Calculated properties

Calculations on the gas-phase dissociative electron attachment e⁻ + BMe2Ph → BMe2⁻ + Ph with B2GP-PLYP-D3(BJ)//ωB97X-D3(BJ) (remark: not checked against measurements) yield a thermochemical threshold at 0 K of 5.02 eV.
Calculations on the gas-phase ion-pair formation e⁻ + Zr(NHtBu)(OMe)3 → Zr(OMe)3⁻ + NHtBu⁺ (rearranged) + e⁻ with B2GP-PLYP-D3(BJ)//ωB97X-D3(BJ) (remark: not checked against measurements) yield a thermochemical threshold at 0 K of 8.69 eV.
Calculations on the gas-phase dissociative ionization e⁻ + Sc(iPr)Cl2 → Sc(iPr)Cl⁺ + Cl + 2 e⁻ with CCSD(T)//ωB97X-D3(BJ) (remark: not checked against measurements) yield a thermochemical threshold at 0 K of 11.26 eV.
Calculations on the gas-phase dissociative ionization e⁻ + RhCp(vtms) → Rh(vtms)⁺ (rearranged) + Cp + 2 e⁻ (vtms: vinyltrimethylsilane) with PBE0-D3(BJ)//ωB97X-D3(BJ) (remark: not checked against measurements) yield a thermochemical threshold at 0 K of 9.78 eV.
With B2GP-PLYP-D3(BJ)//ωB97X-D3(BJ), we obtain for the gas-phase dissociative ionization e⁻ + As(NEt2)2(OH) → As(NEt2)(OH)⁺ + NEt2 + 2 e⁻ (remark: not checked against measurements) a thermochemical threshold at 0 K of 8.54 eV.
Calculations on the gas-phase dissociative electron attachment e⁻ + W(CO)5(SMe2) → W(CO)5⁻ + Me2S with ωB97M-V//ωB97X-D3(BJ) (remark: not checked against measurements) yield a thermochemical threshold at 0 K of -0.49 eV.
Calculations on the gas-phase dissociative ionization e⁻ + NbPhCl4 → NbCl4 + Ph⁺ + 2 e⁻ with PBE0-D3(BJ)//ωB97X-D3(BJ) (remark: not checked against measurements) yield a thermochemical threshold at 0 K of 10.32 eV.
With B2GP-PLYP-D3(BJ)//ωB97X-D3(BJ), we obtain for the gas-phase dissociative ionization e⁻ + PH(NEtMe)2 → PH(NEtMe)⁺ + NEtMe + 2 e⁻ (remark: not checked against measurements) a thermochemical threshold at 0 K of 9.33 eV.
Calculations on the gas-phase ion-pair formation e⁻ + La(OH)(OiPr)2 → La(OiPr)2⁺ + OH⁻ + e⁻ with PBE0-D3(BJ)//ωB97X-D3(BJ) (remark: not checked against measurements) yield a thermochemical threshold at 0 K of 8.07 eV.
With ωB97M-V//ωB97X-D3(BJ), we obtain for the gas-phase ion-pair formation e⁻ + La(iPr-fmd)3 → La(iPr-fmd)2⁺ + iPr-fmd⁻ + e⁻ (iPr-fmd: N,N'-diisopropylformamidinato) (remark: not checked against measurements) a thermochemical threshold at 0 K of 7.06 eV.
Calculations on the gas-phase dissociative ionization e⁻ + Y(iPr)Cl2 → Y(iPr)Cl + Cl⁺ + 2 e⁻ with ωB97M-V//ωB97X-D3(BJ) (remark: not checked against measurements) yield a thermochemical threshold at 0 K of 18.44 eV.
With CCSD(T)//ωB97X-D3(BJ), we obtain for dissociative electron attachment to gas-phase NbF₃Cl₂ yielding Cl⁻ and NbF₃Cl (remark: not checked against measurements) a thermochemical threshold at 0 K of -0.07 eV.
With CCSD(T)//ωB97X-D3(BJ), we obtain for the reaction ZrCl₄(C₂H₄)(g) + e⁻ → ZrCl₄(g) + C₂H₄⁺(g) + 2e⁻ (remark: not checked against measurements) a thermochemical threshold at 0 K of 10.66 eV.
With ωB97M-V//ωB97X-D3(BJ), we obtain for the gas-phase ion-pair formation e⁻ + BMe3(SMe2) → BMe2(SMe2)⁺ + CH3⁻ + e⁻ (remark: not checked against measurements) a thermochemical threshold at 0 K of 8.59 eV.